formula, case, functional, remark, shortest bond length W-W [Å], longest bond length W-W [Å], shortest bond length W-C (to the adsorbate) [Å], longest bond length W-C (to the adsorbate) [Å]
adsorbate-free W (110) facet, "surface W atom (bonded to 10 W, and to 2 C of the adsorbate; 0.1 Å above the adsorbate-free surface's top heavy atom) beside intact adsorbed Ru(EtCp)2, adsorbed at a surface density of 0.88 × 10¹⁴ per cm²", r²SCAN+rVV10, "partly dissociated, with a bond stretched by over 18%", 2.71, 3.20, 2.26, 2.52